Computed values

According to AM05, Ca3TaO6 (C2/m) (+4.5% biaxial strain in the (100) plane) has a calculated band gap of 0.0 eV.
At the mBJ level, Rb2NaCoH6 (P-3m1) shows a calculated direct band gap of 4.364 eV.
According to DFT-HSE06, Ba4GeTeIBr (Imma) (Imma order with 50% unlike pairs) has an energy per atom referenced to the P2/m atomic arrangement of 0.100 meV per atom.
At the r2SCAN+D3(BJ) level, GeH3BCl5NSi (P21/m) shows a calculated band gap of 5.4 eV.